Simulation summary

Ru3 Zn1 (P-6m2), (10-10) biaxial strain, ε∥ = +2%, ε⊥ = 0 by PBEsol → density of states within about 0.2 eV of the Fermi level 0.598 states/eV per atom, mean Fermi velocity 4.858 10⁵ m/s, energy relative to the unstrained cell 19.63 meV/atom, mean in-plane stress, positive in tension 11.06 GPa